First-principles data

tetragonal SrHCl(001)/tetragonal Si₃Ge(210) [diamond structure (310)] heterojunction
functional: r2SCAN+rVV10 with HSE06 band edges
valence band offset ΔE_v (positive if lower in Si₃Ge): -2.21 eV
conduction band offset ΔE_c (positive if lower in Si₃Ge): 2.01 eV

interface between HfOs and InGaAs₂(001)
functional: DFT (r2SCAN)
interfacial energy γ: 0.72 J/m^2